Computed values

monoclinic HfO₂ [P2₁/c, No. 14], Ta interstitial defect (Taᵢ), lowest-energy structure on the migration pathway by PBEsol (remark: a rival form or path lies close; not checked against measurements) => relaxation volume (charge +2, Fermi level at the valence band top) 14.5 Å³, relaxation volume (charge +2, Fermi level at the conduction band bottom) 17.4 Å³
rutile cell of 8 TiO₂ formula units in which tin replaces 1 of the titanium atoms, (001) film at -2% biaxial strain, space group Immm by HSE06 on r2SCAN+rVV10 geometries (remark: not checked against measurements; functionals give different space groups) => calculated band gap 3.58 eV
isolated neutral He–As atom pair, collision: head-on, energy: CM frame, electronic state: lowest found by scalar-relativistic MP2 (remark: not checked against measurements) => distance of closest approach (at 1 eV) 2.010 Å, distance of closest approach (at 3 eV) 1.522 Å, distance of closest approach (at 10 eV) 1.075 Å, distance of closest approach (at 30 eV) 0.829 Å, distance of closest approach (at 100 eV) 0.590 Å, distance of closest approach (at 300 eV) 0.3883 Å
cubic nickel silicide (NiSi₂) [Fm3̄m, No. 225], Ge atom occupying a Ni lattice site (GeNi) by r²SCAN (remark: the real crystal may never be dilute in its defects) => relaxation volume (192-site supercell) 16.5 Å³, distance from the defect atom to the nearest Si atom 2.50 Å, Bader charge of the Ge defect atom -0.30 e
Co(iPr-dad)2 adsorbed on Co/Si-terminated CoSi(100), iPr-dad: 1,4-diisopropyl-1,4-diazabutadiene by optB88-vdW//rev-vdW-DF2 (remark: the same calculation in rev-vdW-DF2 missed its lab check; an adsorbed state has a lower form, perhaps behind a barrier) => adsorption energy (negative if bound) -2.29 eV, formation energy (against Co(s), CH4(g), NH3(g) and H2(g)) 13.34 eV
gas-phase dissociative ionization e⁻ + Ni(EtCp)(OH) → Ni(EtCp) + OH⁺ + 2 e⁻ by ωB97M-V//ωB97X-D3(BJ) (remark: not checked against measurements) => thermochemical threshold energy at 0 K 17.01 eV
3C-SiC [F4̄3m, No. 216], Au atom occupying a Si lattice site (AuSi), neutral defect with 3 unpaired electrons by HSE06 (remark: from a small supercell, whose images affect the defect strongly) => distance from Au to C (the 4 nearest C) 2.11 Å, stretching force constant between Au and C (the 4 nearest C) 6.8 eV/Å²
rutile SnO2 [P42/mnm], Mo on Sn's site, charge +2, no free-carrier scattering, 1e20 defects/cm³ by PBEsol (partly with r2SCAN force constants) + T-matrix and Boltzmann transport (remark: the same calculation in r2SCAN missed its lab check on dopants that give free carriers; the defect's scattering is probably a little low; the change in the bonds probably reaches beyond the atoms calculated) => mean phonon-defect scattering rate from the force-constant change alone (1.5 THz) 3.0 ns⁻¹, mean phonon-defect scattering rate from the force-constant change alone (2 THz) 75 ns⁻¹, mean phonon-defect scattering rate from the force-constant change alone (3 THz) 74 ns⁻¹, mean phonon-defect scattering rate from the force-constant change alone (4 THz) 67 ns⁻¹, mean phonon-defect scattering rate from the force-constant change alone (6 THz) 78 ns⁻¹, mean phonon-defect scattering rate from the force-constant change alone (8 THz) 160 ns⁻¹
a-InGaZnO (In:Ga:Zn = 2:2:1), O atom (bonded to 2 Ga and 1 Zn; 3.71 Å from the defect) at interstitial H (charge -1; as H on metal; nearest metals In at 1.8 Å, Ga at 2.7 Å, In at 2.9 Å, Ga at 3.3 Å and Ga at 3.7 Å) by r²SCAN (remark: not checked against measurements; a learned potential made the glass; usually not the lowest form at this charge; includes a lasting rearrangement of the glass; without the cell's charged background, about 0.2 eV higher per unit of positive charge; with the core hole its sign may differ) => initial-state O 1s binding-energy shift (relative to its element's mean in the defect-free film) 0.53 eV, initial-state O 1s binding-energy shift (relative to the same atom without the defect) -0.05 eV
otherwise bare Si(001)-(2×1), reaction BH* → B* + H* (decomposition of an adsorbed fragment; the group's H moves to a surface Si atom that is bonded to its site) bridging neighbouring atoms of two dimers in one row (Si and Si), in-plane supercell area 2.36 nm² by r2SCAN+rVV10 (remark: this method missed its lab check on barriers; a higher saddle may lie on the way; a spin crossing wasn't calculated; a state with two lone dangling bonds may have a lower, spin-polarized form; its electronic state is in doubt; the surface rearranged as it relaxed) => activation barrier 2.03 eV, reverse barrier 1.58 eV
a-InGaZnO (In:Ga:Zn = 5:1:3), O atom (neighbours In at 2.09 Å (which has 5 O), In at 2.11 Å (5 O), In at 2.15 Å (5 O); 1.93 Å from the defect) at an O vacancy (charge +2; the missing O was bonded to 4 In; nearest metals In at 2.1 Å, In at 2.4 Å, In at 2.5 Å, In at 2.6 Å and Zn at 3.7 Å) by HSE06 on r2SCAN geometries (remark: such values missed their lab check; a learned potential made the glass) => quadrupole coupling C_Q of ¹⁷O 5.12 MHz, field-gradient asymmetry η 0.40
D022 HfGa₃ [I4/mmm, No. 139], (101)-oriented single crystal, current in the (101) plane at 90° to [010], completely diffuse boundary scattering at the surfaces by r2SCAN + a Boltzmann size-effect model (remark: not checked against measurements; its bulk resistivity comes from a calculation that missed its lab check) => thin-film resistivity at 295 K (5 nm thick) 28.0 μΩ cm, thin-film resistivity at 295 K (10 nm thick) 20.2 μΩ cm, thin-film resistivity at 295 K (20 nm thick) 16.0 μΩ cm